Crystal  Space group  Theory  Density [g/cm³]  Energy above competing phases [meV/atom]
MnThI6  R-3  r2SCAN+U  5.22  55